Calculated properties

LC-ωPBE-D3(BJ)/SMD//B3LYP-D4 predicts that the Ge-Ge bond oxidation by aqueous H2O2 in wet etching of germanium (modeled as a GeH2(GeH3)-GeH3 cluster) (4 further explicit waters, etchant at 1 mol/L, one-step oxidation) (remark: this method missed its lab check; the change with temperature is unreliable; ωB97M-V's barriers for Ge and SiGe are far above those from measured etch rates) has a log10 of the Eyring rate constant per bond (s⁻¹) at 80 °C and 1 M etchant of -16.6. B2GP-PLYP-D3(BJ)//ωB97X-D3(BJ) gives the gas-phase dissociative electron attachment e⁻ + Mg(NH2)(NHtBu) → Mg(NH2) + NHtBu⁻ (remark: not checked against measurements) a thermochemical onset at 0 K of 2.60 eV. r2SCAN+rVV10//rev-vdW-DF2 predicts that the reaction Ru(Me-amd)2* → Ru(CH3NC(CH3)NCH2)(Me-amd)* + H* on Al/Ru-terminated RuAl(110) (Me-amd: N,N'-dimethylacetamidinate) (remark: the same calculation in rev-vdW-DF2 missed its lab check; the slab's lower magnetic state isn't used) has an activation barrier relative to the adsorbed reactant of 0.55 eV. HSE06 predicts that a substitutional titanium atom in cubic diamond (C) (net spin 1 μB at charge +1 and 0 μB at charge 0) (remark: such barriers missed their lab check, and real ones can be far lower) has a classical barrier to hole trapping by the defect in charge state 0, from configuration-coordinate curves of 0.04 eV and a non-radiative hole-capture barrier by Marcus theory, starting from charge state 0 of 0.04 eV. HSE06 gives a defect pair of a substitutional aluminum atom and a substitutional gold atom in Si (charge 0, spin 1, about C3v symmetry, nucleus: Si with 4 Si at 2.34 to 2.36 Å, 3.91 Å from the atom with the most spin, mean of 6 alike) (remark: the ground state is unsure; the isotropic part lacks core polarization) an isotropic HFCC of ²⁹Si of -3.04 MHz and an axial component b of the ²⁹Si hyperfine tensor (A∥ = a + 2b) of -1.97 MHz. PBEsol on r2SCAN geometries predicts that vacancy-mediated calcium diffusion in MoSi2 (I4/mmm, #139) (on Si's site, paired with a vacancy of Si) (remark: not checked against measurements; may not be converged with the cell's size) has a solute–vacancy binding enthalpy at 0 K (positive when the pair is bound) of 0.99 eV. r2SCAN molecular dynamics gives one impact of a neutral 25 eV Ne atom on fluorinated m-HfO2(-111) (18.3 F/nm²) (incident along the normal, on a line that passes 1.14 Å from F 1.0 Å above the top and 1.30 Å from Hf 0.5 Å below the top, slab at 0 K) (remark: not checked against measurements; one trajectory, not a mean) a relaxed Ne depth below the highest host atom (negative above), for the Ne that stays of 2.1 angstrom, a distance from the Ne that stays to the nearest F atom (after relaxing) of 2.16 Å, a number of ruptured slab bonds left unhealed between the remaining atoms after relaxation of 2 and a new-bond count of the slab between retained atoms, after relaxing of 1. optB88-vdW//rev-vdW-DF2 predicts that TaBr5 adsorbed on Si-terminated TaSi2(10-12) precovered with 6.5 Br per nm² (1.53 nm² cell) (remark: the same calculation in rev-vdW-DF2 missed its lab check on clean surfaces; an adsorbed state may be short-lived; the clean surface was searched harder than the layer; it binds differently on the clean surface) has an E_ads − E_ads(clean surface), positive if weaker of 1.31 eV. rev-vdW-DF2 predicts that the reaction Si3H8* + F* → SiH3SiH2SiH2* + HF* on Ru/Si-terminated CsCl-type RuSi(110) precovered with 12.3 F per nm² (0.97 nm² cell) (remark: this method missed its lab check on clean surfaces' barriers; the surface itself rearranges; the layer rearranges into a lower form than its reference; an adsorbed state may be short-lived; it may split as it lands; the layer has a lower arrangement that the search missed; the barrier may be too high, as the path starts above the reactants' lowest state; may include a further rebuilding of the surface) has an activation energy relative to the separately adsorbed reactants of 1.69 eV. r2SCAN predicts that an In atom (bonded to 5 O; to 6 O without the defect; 2.58 Å from the defect) at an O vacancy holding one H (charge +1; as H on metal; the missing O was bonded to 2 In and 2 Zn; nearest metals Zn at 2.2 Å, Zn at 2.3 Å, In at 2.3 Å, In at 2.6 Å and In at 3.0 Å) in amorphous indium zinc oxide with an atomic In:Zn ratio of 2:1 (remark: not checked against measurements; a learned potential made the glass; without the cell's charged background, about 0.2 eV higher per unit of positive charge; with the core hole its sign may differ) has an In 1s binding energy shift in the initial-state approximation, relative to the In mean in the pristine film of 0.00 eV and an In 1s BE shift (initial state only, same atom, defective minus pristine) of 0.17 eV. r2SCAN predicts that ZnS (F-43m) (in tension along [100], other stresses relaxed) (remark: past the first instability in r2SCAN) has a volume strain εV in tension at ε = 47.5% of 24.1 %, a volume strain εV in tension at ε = 50% of 25.6 %, a volume strain εV in tension at ε = 52.5% of 27.2 %, a volume strain εV in tension at ε = 55% of 27.9 % and a volume strain εV in tension at ε = 57.5% of 27.3 %. ωB97M-V//r2SCAN+rVV10 predicts that the ligand transfer O* + TaF5 → O-TaF4* + F*, which hands F to a top In atom (originally bonded to 5 O) on clean In2O3(111) surface of the bixbyite phase (1.78 nm² cell) (remark: not checked against measurements) has an adsorption energy before reaction (negative if bound) of -2.98 eV. r2SCAN predicts that an extra H atom in amorphous Ru70Ta30 (mean over cells) (remark: this method missed its lab check on diffusion barriers; a learned potential made the glass) has a zero-point correction to the solution energy at the most stable site from H2 gas of 0.01 eV, a zero-point vibrational energy correction to the activation energy of permeation, with respect to H2 gas of 0.03 eV and a ZPVE correction to the diffusion activation energy of 0.02 eV. r2SCAN-D4/SMD//B3LYP-D4 gives hydrolysis of the Ge–O bond of Ge(OH)3-OSiH3 (a cluster model of SiGe oxide) in aqueous solution (1 further explicit water, in pure water, associative path) (remark: this method missed its lab check; in ωB97M-V/SMD it lies below a neighboring minimum, so is no barrier from that side) a ΔG‡(TS1) vs. separated reactants (Ge–O formation, 25 °C) of 27.1 kJ/mol. r2SCAN predicts that Sn on Zn's site next to interstitial H in wurtzite ZnO (P63mc) (net spin 0 μB at charge +3 and 1 μB at charge +2, in a metastable form at charge +3) (remark: one charge is never the lowest (negative U); the pair isn't bound at some charges; from an extrapolated curve; such values missed their lab check) has a Franck–Condon shift dFC in charge state +2, from the geometry of charge state +3 of 0.61 eV. B3LYP-D4/C-PCM predicts that the second transition state in the aqueous cleavage of the Ge-Ge bond of Ge(OH)-Ge at a corner of a ten-atom cage cut from germanium and capped with H, as on a (111) face (a cluster model of germanium) by F⁻ (3 further explicit waters, etchant at 1 mol/L, direct path with no adduct; at this point: H transfer) has a d(Ge–Ge) for the bond to the leaving group of 4.099 angstrom and an absolute value of the imaginary frequency of 1417 1/cm. HSE06 on r2SCAN geometries predicts that an In atom (bonded to 5 O; 3.78 Å from the defect) at an O vacancy with one H 2.1 Å away (charge -1; as H on metal; the missing O was bonded to 3 In and 1 Zn; the metals nearest to the vacant site are In at 1.6 Å, In at 1.8 Å, Zn at 2.4 Å, In at 2.8 Å and In at 3.5 Å) in amorphous In-Ga-Zn-O (In:Ga:Zn = 10:1:1) (remark: such values missed their lab check, which had only other elements; a learned potential made the glass; it may ionize in a larger cell; metals trap two of the electrons, and in HSE06 such forms are almost never as stable as charge +1) has an indium-115 quadrupolar coupling C_Q of 244 MHz. rev-vdW-DF2 gives the band of the antisymmetric deformation of CH3 bonded to three Ru (2 modes per cell) at the reacting site after the step OMe* → O* + CH3* (earlier: OMe is adsorbed alone) on bare ruthenium (0001) substrate (1.0 nm² cell) (remark: such values missed their lab check in r2SCAN+rVV10; the product may have lower forms) an intensity-weighted average harmonic wavenumber of 1278 1/cm. r2SCAN on r2SCAN+rVV10 geometries gives a free-standing Hf0.5Zr0.5O2 slab (parent phase: antipolar orthorhombic Pbca, orientation: (100), cation layers: 6) (indexed on a 10.0 × 5.2 × 5.1 Å cell, Hf and Zr in alternate planes, with 1 × (3 O replaced by 2 N) on each face per 27 Å² cell) (remark: not checked against measurements) a surface energy γ (mean of both faces, relative to the crystal and free NH3 and H2O at 0 K) of 5.04 J/m^2, a relative energy (references: monoclinic P21/c bulk, free NH3 and free H2O, 0 K) of 1432.4 meV per cation, a parent-crystal ΔE vs. bulk monoclinic (P21/c) of 40.9 meV per cation and an unsigned vacuum potential jump ΔV_vac between opposite faces of 1.36 eV. r2SCAN molecular dynamics gives the recoil ejection of Al from the surface of OH-terminated α-Al2O3(0001) with 15.3 bridging OH per nm² (kick along the outward normal to the Al atom, which has 6 Al-O bonds to the surface and lies 1.76 Å below the highest atom, 1.37 nm² cell at 0 K) (remark: not checked against measurements) an estimated final outward KE of escaped Al(OH)3 following a recoil of 8.557 eV of 0.52 eV, an estimated final outward KE of escaped Al(OH)3 following a recoil of 11.47 eV of 1.73 eV, an estimated final outward KE of escaped Al(OH)3 following a recoil of 19.12 eV of 4.58 eV and an estimated final outward KE of escaped Al(OH)3 following a recoil of 24.63 eV of 6.52 eV. PBE0-D3(BJ) on r2SCAN+rVV10 geometries gives the reaction Si-O + H2S → Si-SH + H-O of one molecule with one Si-O bond in fluorosilicate glass (SiOF) with 7% F (modelled as Si36F8O68) (at the bond with the lowest transition state found) (remark: barely checked against measurements; the glass is a bond-switching model; probably about 0.2 eV too low, to judge by coupled cluster on molecules) an energy barrier relative to the most stable pre-reaction complex at the bond of 1.72 eV. r2SCAN ΔSCF on r2SCAN+rVV10 geometries gives a C atom (bonded to 3 H and Ga; C-Ga 2.00 Å; one of 2 alike) of intact adsorbed GaMe3 on hydroxylated monoclinic ZrO2 (-111) facet with 4.5 μ-OH groups per nm² (coverage 0.75 per nm²) (remark: not checked against measurements; a bond of the surface opens) a C 1s binding energy shift with respect to C bound to 3 H and one Ga in gaseous trimethylgallium of -1.74 eV, an initial-state part of the C 1s binding-energy shift relative to C bonded to 3 H and Ga in gas-phase GaMe3 of -0.38 eV and a ΔEFS for C 1s relative to C bonded to 3 H and Ga in gaseous GaMe3 of -1.36 eV. HSE06 ΔSCF gives a Hf atom (bonded to 5 O at 1.99 to 2.15 Å; 4.9 Å from the defect's centre; 0.8 Å into the amorphous HfO2 from the interface) at interstitial O (charge 0; 0.3 Å into the amorphous HfO2 from the interface) in a stack of a-HfO2 on a-SiO2 (remark: atoms' shifts narrowly missed their lab check; one small model of the interface; a lower structure may be missing; the frozen core made Hf's shifts 21% too large in test molecules) a hafnium 4f binding energy minus its average over the interior of the amorphous HfO2 lacking the defect of 0.21 eV. RPBE ΔSCF on r2SCAN+rVV10 geometries gives an O atom (in Cl2MoO; bonded to Mo, and to Si and Ti of the surface) of reacted MoOCl4 (split into Cl2Mo (on Si and Ti), O (on Si and Ti) and 2 × Cl (on Ti)) on clean C54-TiSi2(001) slab (coverage 0.64 per nm²) (remark: not checked against measurements; the thin slab distorts; the surface is metastable, as it has a lower form; other products may be lower) a BE(O 1s) + Φ(adsorbate-free surface) − BE(O 1s, O bonded to Mo in MoOCl4 gas) of -5.03 eV.